Cu (space group Fm-3m), B atom adsorption on the (100) surface, unreconstructed, with the step along [011], on the vicinal (9 -1 1) surface with terraces 11.4 Å wide, one B per 7.6 Å of step, with B in the terrace's middle, bonded to 4 Cu of the terrace and 1 Cu beneath the surface; PBEsol; height above the unrelaxed terrace 0.49 Å; shortest B-Cu distance 1.94 Å
Al (space group Fm-3m), C atom adsorption on the (111) surface, fcc-hollow adsorption of C midway between close-packed steps (type B, triangular microfacet), 3-fold coordinated by terrace Al, C–C spacing 8.5 Å in the step direction, unreconstructed vicinal (332) with 13.1 Å terraces; PBEsol; height above the unrelaxed terrace 0.88 Å; shortest C-Al distance 1.91 Å
RuAl (space group Pm-3m), N atom adsorption on the (110) surface, N bound to 1 terrace Ru midway between steps, N–N spacing 10.3 Å parallel to the steps, which run along [1-11] between 10.9 Å terraces on non-reconstructed vicinal (5 4 -1); PBEsol; height above the unrelaxed terrace 2.04 Å; shortest N-Ru distance 1.64 Å